First-principles data

With r2SCAN, we obtain for a (20-21)-oriented SrCo2In9 surface [P6/mmm, hexagonal] (nonmagnetic calculation) a surface energy γ of 0.7 J/m². Calculations on the (01-12) surface of gamma2-Mn5Al8 [R3m] with r2SCAN yield a surface energy γ of 1.6 J/m².